With rev-vdW-DF2, we obtain for N2H4 adsorbed on Rh(111) precovered with 1.9 (EtCp) per nm² (1.57 nm² cell) a shortest bond from adsorbate N to surface Rh of 2.11 Å, a longest N-H bond length within the adsorbate of 1.04 Å and a N-N bond length within the adsorbate of 1.46 Å.